{"formula": "CdZnTe2(110)–nickel disilicide interface", "xc": "r2SCAN with HSE06 band edges", "remark": "this method failed a lab check: a barrier's change between two contacts on one III–V crystal; this method failed a lab check: a barrier's change between two nitrides or other such compounds on Si or Ge", "Schottky barrier to the conduction band [eV]": 0.75, "Schottky barrier to the valence band [eV]": 0.73}
{"formula": "P2/c InNbO4(010) on I41/a BaWO4(101)", "xc": "r2SCAN+rVV10 with HSE06 band edges", "VBO (InNbO4 relative to BaWO4) [eV]": 0.15, "CBO (InNbO4 relative to BaWO4) [eV]": -1.20}
{"formula": "cubic indium phosphide (110) on B3 aluminum antimonide (110)", "xc": "DFT-HSE06", "VBO (InP relative to AlSb) [eV]": -0.78}
{"formula": "Tb0.8Si0.2O0.97N0.42 on 1L molybdenum disulfide", "xc": "DFT-r2SCAN", "remark": "a learned potential made the glass; this method failed its lab check", "density ρ of the insulating film [g cm⁻³]": 7.168, "insulator ε_∞": 4.253}
{"formula": "cubic SiC2N4(111) on rhombohedral alumina(0001)", "xc": "r2SCAN+rVV10 with HSE06 band edges", "VBO (SiC2N4 relative to Al2O3) [eV]": 0.42, "CBO (SiC2N4 relative to Al2O3) [eV]": -2.22}
{"formula": "silicon(110)–Y3Si5 interface, with interfacial N", "xc": "DFT-r2SCAN", "interface energy E_int [J m-2]": 0.45}
{"formula": "germanium(100)–tin triphosphide interface", "xc": "r2SCAN with HSE06 band edges", "remark": "this method failed its lab check", "Schottky barrier to the conduction band [eV]": 0.37, "Schottky barrier to the valence band [eV]": 0.28}
{"formula": "junction between In0.8125Ga0.1875As0.4375P0.5625 and indium phosphide on InP(001)", "xc": "HSE06+SOC", "CBO (InP relative to In0.8125Ga0.1875As0.4375P0.5625) [eV]": 0.170, "VBO (In0.8125Ga0.1875As0.4375P0.5625 relative to InP) [eV]": 0.226, "computed bandgap of In0.8125Ga0.1875As0.4375P0.5625 [eV]": 0.988, "computed bandgap of InP [eV]": 1.384}